At the ωB97M-V//ωB97X-D3(BJ) level, anion dissociation (IrOBr4⁻ → IrBr4 + O⁻, gas phase) (remark: not checked against measurements; unsure, as CCSD(T) disagrees; a ground state's spin is unsure) shows a dissociation energy at 0 K of 6.03 eV.